AgCl7CsRb [I-4m2] by DFT (PBEsol) (remark: doubtful: the cell and its end members may not have kept one structure) → E_mix (ref. Cs2AgCl7 and Rb2AgCl7, both I4/mmm) 0.431 meV/atom